Within r²SCAN shifted to the HSE06 gap, EuThF6 (Cmme, No. 67) is found to have a refractive index at 589 nm (along a) of 1.56, a refractive index at 589 nm (along b) of 1.58 and a refractive index at 589 nm (along c) of 1.58.
Within r²SCAN+U+rVV10, CsMoH2Cl8 (P-1, No. 2) is found to have a mean Bader basin volume (Cs) of 36.0 Å³, a mean Bader basin volume (Mo) of 11.3 Å³, a mean Bader basin volume (H) of 3.6 Å³ and a mean Bader basin volume (Cl) of 30.0 Å³.
C12H8Cl2N2O4S (P-1) was studied in r²SCAN+rVV10, where its mean Bader charge (C) equals 0.06 e, its mean Bader charge (H) equals 0.16 e, its mean Bader charge (O) equals -0.93 e, its mean Bader charge (N) equals -0.51 e, its mean Bader charge (S) equals 3.20 e and its mean Bader charge (Cl) equals -0.24 e.
CaMgP2O7 (calcium magnesium pyrophosphate) (P-1, No. 2) was studied in r2SCAN, where its mean Bader basin volume (Ca) equals 12.3 Å³, its mean Bader basin volume (Mg) equals 4.9 Å³, its mean Bader basin volume (P) equals 2.7 Å³ and its mean Bader basin volume (O) equals 14.8 Å³.
Mg2NiPt (Fm-3m, No. 225) was studied in r2SCAN, where its interband ε2 (0.5 eV) equals 165, its interband ε2 (0.75 eV) equals 76, its interband ε2 (1 eV) equals 37, its interband ε2 (1.25 eV) equals 31, its interband ε2 (1.5 eV) equals 23 and its interband ε2 (2 eV) equals 15.
Within r2SCAN, ordered Au7Sb0.5As0.5 (Amm2, No. 38) is found to have a states at the Fermi level of 0.26 per eV per atom.
Within r²SCAN+U, RbTl2VF6 (P2_1/c, No. 14) is found to have a mean spins with what they induce (V) of 2 μB.
Sr3Cu2O7 (I4/mmm, No. 139) was studied in r2SCAN, where its interband ε2 (0.5 eV) equals 14, its interband ε2 (0.75 eV) equals 15, its interband ε2 (1 eV) equals 14, its interband ε2 (1.25 eV) equals 12, its interband ε2 (1.5 eV) equals 8.2 and its interband ε2 (2 eV) equals 7.1.
Within r2SCAN, Ti3NiZn2 (P4mm, No. 99) is found to have a mean Bader basin volume (Ti) of 12.4 Å³, a mean Bader basin volume (Ni) of 15.4 Å³ and a mean Bader basin volume (Zn) of 17.1 Å³.
Within r²SCAN+rVV10, C3H10Cl5Hg2N (P-1) is found to have a calculated band gap of 3.25 eV.
YNbGe (P4/nmm, No. 129) was studied in r2SCAN (remark: metallic, and in good metals electrons carry most of the heat), where its bulk over shear modulus equals 1.90, its longitudinal sound speed equals 5.23 km/s, its transverse sound speed equals 2.91 km/s, its mean sound speed equals 3.24 km/s, its Debye temperature equals 348 K and its minimum lattice thermal conductivity equals 0.80 W/(m K).
Within r2SCAN, Co3Ir2Pt2 (C2/m, No. 12) is found to have a bulk modulus of 250 GPa.
Ra(OH)2·H2O (Pmc21) was studied in r²SCAN+rVV10, where its electron mass (along c) equals 0.38 m_e, its electron mass (along b) equals 0.41 m_e and its electron mass (along a) equals 0.46 m_e.
La2Rh4GaGe3 (P-4m2, No. 115) was studied in r2SCAN, where its energy of formation equals -0.94 eV/atom.
Within r²SCAN+U, LaMnGaO5 (Pbam, No. 55) is found to have a bulk modulus of 179 GPa.
Within r2SCAN, Au7In2Ge2 (C2/m) is found to have a mean Bader basin volume (Au) of 21.3 Å³, a mean Bader basin volume (In) of 17.4 Å³ and a mean Bader basin volume (Ge) of 16.6 Å³.